Computed values

Crystal  Space group  Functional  Result  observed
indium tin oxide (In4Sn3O12)  P-1  HSE06  ion-clamped dielectric constant 4.14; refractive index n 2.04; birefringence δ 0.007; normal-incidence reflectance below the band gap 0.116; electronic polarizability 28.3 Å³ per formula unit  -
V2WO6  P42/mnm  HSE06  ion-clamped dielectric constant 6.14; refractive index n 2.48; birefringence δ 0.018; normal-incidence reflectance below the band gap 0.180; electronic polarizability 14.5 Å³ per formula unit  -
calcium niobium fluoride (CaNbF6)  C2/m  HSE06  ion-clamped dielectric constant 1.92; refractive index n 1.38; birefringence δ 0.009; normal-incidence reflectance below the band gap 0.026; electronic polarizability 8.45 Å³ per formula unit  -
Ge2 N2 O1  Cmc21  r²SCAN  ion-clamped dielectric constant 3.83; ε_0 − ε_∞ 3.27; refractive index n 1.96; birefringence δ 0.114; normal-incidence reflectance below the band gap 0.105; electronic polarizability 8.00 Å³ per formula unit  Ge2 N2 O1 (phase not stated): refractive index = 1.8 (film, GeO2 layer nitrided by long ammonia anneal)
Au1 Br1 F6  P21  HSE06  ion-clamped dielectric constant 2.65; refractive index n 1.63; birefringence δ 0.318; normal-incidence reflectance below the band gap 0.057; electronic polarizability 10.3 Å³ per formula unit  -
C2 O6 Rb1 Sm1  C2/c  r²SCAN  ion-clamped dielectric constant 2.71; ε_0 − ε_∞ 4.87; refractive index n 1.65; birefringence δ 0.111; normal-incidence reflectance below the band gap 0.060; electronic polarizability 12.2 Å³ per formula unit  -
Cr1 S4 Se2 W2  R3m  PBEsol+U  ion-clamped dielectric constant 26.3; ε_0 − ε_∞ 0.58; refractive index n 5.13; birefringence δ 3.854; normal-incidence reflectance below the band gap 0.454; electronic polarizability 37.3 Å³ per formula unit  -
tetragonal BiOCl  -  HSE06  ion-clamped dielectric constant 5.38; refractive index n 2.32; birefringence δ 0.270; normal-incidence reflectance below the band gap 0.158; electronic polarizability 7.90 Å³ per formula unit  refractive index = 2.15 (at 589 nm, 298 K), size of the birefringence = 0.03 (bismoclite, at 589 nm)